DFT results

Within PBEsol on HSE06 geometries, arsenic on the oxygen site in bixbyite In2O3 (space group No. 206) (charge state +2, total spin 1/2, approximate point group C1) (remark: this charge is never the stable one) is found to have a total spin-up minus spin-down population of the As atoms of 0.52 electrons, a total spin-up minus spin-down population of the In atoms of 0.09 electrons and a total spin-up minus spin-down population of the O atoms of 0.39 electrons.
Within PBEsol on HSE06 geometries, interstitial tungsten in GaAs (charge state +3, total spin 3/2, approximate point group Td (-43m)) is found to have a total spin-up minus spin-down population of the As atoms of 0.91 electrons, a total spin-up minus spin-down population of the Ga atoms of 0.37 electrons and a total spin-up minus spin-down population of the W atoms of 1.73 electrons.